DFT results

CoTiW₂S₆ (space group No. 63) was studied in r2SCAN+rVV10, where its cell volume per atom equals 16.3 Å³/atom.
Within r2SCAN+U, YCrNbO₆ (space group No. 14) is found to have a magnetic moment per atom of 0.22 μB per atom.